Computed values

Crystal; System; Method; Remark; Segregation energy from a substitutional site in bulk Cu (negative if bound) [eV]
Ru impurity at the fcc Cu Σ9[1-10](111)/(-1-15) asymmetric tilt grain boundary; solute replacing Cu at 3.4 Å from the GB plane, coverage of 1 atom per 1.00 nm²; r2SCAN meta-GGA; this method missed its lab check; -0.03
Bi at the coincidence interface of Cu(111) with β-Si3N4(0001); substituting on the most open Cu site, one solute atom per 0.50 nm², matched at 9:1 surface cells, rotated by 0°, Si3N4 strained by -0.3% and -0.3%; r2SCAN meta-GGA; "not checked against measurements; an idealized interface, with no sites tried inside the Si3N4"; -0.95